First-principles data

[HSE06 with r²SCAN's spin-orbit shift] CdI2 on Bi2Te3: computed band gap E_g of the top layer = 3.12 eV